First-principles data

According to r2SCAN, the (100) face of Al$_{21}$Pd$_8$ (I4$_1$/a, tetragonal) (terminated by Al over Al and Al and, on the other side, terminated by Al over Al and PdAl$_3$) has a mean E$_{surf}$ of 1.27 J m-2 and a tensile surface stress averaged over both faces and all in-plane directions of 1.8 N/m.

At the r2SCAN+rVV10 with HSE06 band edges level, a tellurium antisite on the molybdenum site (TeMo) in 3R-MoTe$_2$ (R3m, rhombohedral) (growth conditions giving the lowest defect formation energy) (remark: further charges may be stable) shows a formation energy for E$_F$ in the middle of the band gap of 2.83 eV.